Computed values

Calculations on Rb6V11O28 [Pm] with r2SCAN+U yield an atomic volume of 15.1 A^3/atom.
With HSE06, we obtain for BiAg$_{3}$S$_{3}$ [R3c] a theoretical E$_{g}$^dir of 2.20 eV.